Calculated properties

When hexagonal rhenium diboride is calculated with RPBE (remark: not checked against measurements), the ballistic-limit conductance per cross-sectional area, current crossing the (0001) plane is 0.892 ×10¹⁵ S/m², the ballistic-limit conductance per cross-sectional area, current crossing the (10-10) plane is 0.463 ×10¹⁵ S/m², the ballistic-limit conductance per cross-sectional area, current crossing the (11-20) plane is 0.455 ×10¹⁵ S/m², the ballistic-limit conductance per cross-sectional area, current crossing the (10-11) plane is 0.574 ×10¹⁵ S/m² and the ballistic conductance per area, mean over all planes is 0.675 ×10¹⁵ S/m².
When Re single atom on pristine 1T-phase SnS₂ monolayer, free-standing is calculated with rev-vdW-DF2 on r2SCAN+rVV10 geometries (remark: not checked against measurements), the permeation barrier across the sheet, referenced to the lowest-energy site is 4.01 eV.